DFT results

The O$_{i}$ defect in Sm(SeO$_3$)Cl (Pnma) was studied in DFT-HSE06 (remark: 4f levels left out), where its (0/2+) defect level above the top of the valence band equals 0.75 eV, its (0/2+) defect level below the bottom of the conduction band equals 5.29 eV, its (2-/0) defect level above the top of the valence band equals 3.12 eV and its (2-/0) defect level below the bottom of the conduction band equals 2.92 eV.
The V$_{Se}$ defect in Cd$_8$Te$_7$Se (F-43m) was studied in DD-RSH-CAM (remark: further charges may be stable), where its (0/2+) defect level above the top of the valence band equals 1.16 eV and its (0/2+) defect level below the bottom of the conduction band equals 0.62 eV.
Interstitial H in β-Zn2P2O7 (C2/m) was studied in DFT-HSE06, where its (-/+) defect level above the top of the valence band equals 4.06 eV and its (-/+) defect level below the bottom of the conduction band equals 1.87 eV.
Within r2SCAN with HSE06 band edges, Ba on Au's site in half-Heusler ScAuSn (F-43m) is found to have a (0/+) defect level above the top of the valence band of 0.09 eV and a (0/+) defect level below the bottom of the conduction band of 0.21 eV.